Simulation summary

## monoclinic C₂H₆CoO₆ (P2₁/c)
r2SCAN+U+rVV10 results
VB1–VB2 splitting in the spin channel of the VBM: 0.10 eV

## monoclinic CrO₈S₂Tl (C2/m)
r2SCAN+U results
VB1–VB2 splitting in the spin channel of the VBM: 0.04 eV

## cubic EuNbO₆Ra₂ (Fm3̄m)
DFT (r2SCAN) results
VB1–VB2 splitting in the spin channel of the VBM: 0.00 eV

## LaUO2Cl2 (P4mm)
r2SCAN+U results
VB1–VB2 splitting in the spin channel of the VBM: 0.22 eV

## Ruddlesden-Popper Fe₂O₆Sr₃ (I4/mmm)
r2SCAN+U results
VB1–VB2 splitting in the spin channel of the VBM: 0.00 eV

## rhombohedral MnNiO₆Ti₂ (R3)
r2SCAN+U results
VB1–VB2 splitting in the spin channel of the VBM: 0.08 eV

## monoclinic O₁₂Sr₃Ti₅ (C2/c)
r2SCAN+U results
VB1–VB2 splitting in the spin channel of the VBM: 0.00 eV

## monoclinic Br₂Cl₅Pu (C2/m)
r2SCAN+rVV10 results
VB1–VB2 splitting in the spin channel of the VBM: 0.13 eV